CdGaSbTe (No. 160) was studied in r²SCAN+rVV10 and r²SCAN (remark: signs depend on the cell's orientation), where its piezoelectric matrix element e15 (stress-charge form) equals 0.08 C m⁻², its piezoelectric matrix element e22 (stress-charge form) equals 0.08 C m⁻², its piezoelectric matrix element e31 (stress-charge form) equals -0.05 C m⁻² and its piezoelectric matrix element e33 (stress-charge form) equals -0.08 C m⁻².